Crystal	Space group	System	Method	Remark	Result
YPt2Zn	P4/mmm	-	optB88-vdW	-	average DOS within approximately ±0.4 eV of the Fermi level 0.257 states/eV per atom
V3Ir(110) surface	Fm-3m	6.3 Å film	HISS+SOC	doubtful: it includes the strain energy of another functional's geometry	surface energy γ 3.3 J/m2
BaPd2Sb2	P4/nmm	As on the Sb site (4-fold site), 1 in 12	hybrid DFT (HSE06)	-	average DOS within approximately ±0.4 eV of the Fermi level 0.430 states/eV per atom
Rb2MnBr4	I4/mmm	-	AM05	-	theoretical max. energy gap near E_F 2.150 eV; theoretical electronic gap between occupied and empty levels 2.150 eV
TiV(001) surface	P4/nmm	6.4 Å film	DFT-PBEsol	-	average DOS within approximately ±0.2 eV of the Fermi level 1.166 states/eV per atom
Sc4RuInGa2	R-3m	Hf on the Sc site (14-fold site), 1 in 16	HSEsol	-	average DOS within approximately ±0.4 eV of the Fermi level 0.308 states/eV per atom
Ba2Ag5BiS6	C2/m	As on the S site (next to 3 Ag, 2 Ba and 1 Bi), 16.7% As	DFT (r2SCAN)	-	cell parameter a 14.19 Å; b-axis length 4.156 Å; c-axis lattice parameter 11.45 Å; avg. dopant–NN distance (6 neighbors) 2.886 Å; lattice volume change on a per-atom basis 1.355 %
LaAlSe3	C2/m	-	DFT (r2SCAN)	-	cell parameter a 12.77 Å; b-axis length 9.236 Å; c-axis lattice parameter 4.517 Å